[r2SCAN] Zn2K4Cs2O5 [C2/m, no. 12]: main component Vzz of the EFG tensor at Cs = -10.2 ×10²¹ V/m², asymmetry parameter η of the Cs EFG tensor = 0.61, size of the Cs NMR quadrupolar coupling CQ = 0.845 MHz, highest ν_NQR(Cs) = 0.174 MHz, main component Vzz of the EFG tensor at Zn = 20.5 ×10²¹ V/m², asymmetry parameter η of the Zn EFG tensor = 0.27
[r2SCAN] ZnIr3Mg2 [P63/mmc, no. 194]: occupation n_5d per Ir atom = 8.3, occupied Ir 5d band centre relative to EF = -2.93 eV, occupation n_3d per Zn atom = 9.9, occupied Zn 3d band centre relative to EF = -7.40 eV
[r2SCAN] GaPdHf2 [Amm2, no. 38]: Bader partial charge averaged over Hf sites = 1.42 e, Bader partial charge averaged over Pd sites = -1.65 e, Bader partial charge averaged over Ga sites = -1.18 e
[r2SCAN] Sc6P5Se [C2/m, no. 12]: average Bader volume per Sc atom = 10.6 Å^3, average Bader volume per P atom = 27.4 Å^3, average Bader volume per Se atom = 27.8 Å^3